formula, system, functional, remark, result
glassy InGaZnO4, "O atom (bonded to 4 Zn; 3.04 Å from the defect) at interstitial H (charge +1; as a hydroxyl; nearest metals Zn at 2.4 Å, In at 2.7 Å, In at 2.9 Å, Zn at 2.9 Å and In at 2.9 Å)", HSE06 on r²SCAN geometries, such values missed their lab check; a learned potential made the glass; includes a lasting rearrangement of the glass, quadrupole coupling C_Q of ¹⁷O 2.66 MHz
"methylated amorphous SiO2 as a model for SiOCH, with 2.8 Si–CH3 nm⁻² and 1.4 OH nm⁻²", "reaction O-H* + RuO4 → O-RuO3(OH)*, cell footprint 1.45 nm²", r²SCAN+rVV10, one patch of a glass that a learned potential made; the slab may have a lower form, H-O distance at the transition state (a bond that the reaction forms) 1.09 Å; Ru-O distance at the transition state (a bond that the reaction forms) 2.24 Å; O-H distance at the transition state (a bond that the reaction breaks) 1.36 Å; lower bound on the transition state's imaginary frequency 597 cm-1